compound & symmetry & theory & longest distance from W to its first shell of neighbours [Å] \\
\hline
MoW$_3$O$_{12}$ & Pmm2, No. 25 & DFT-PBEsol & 1.896 \\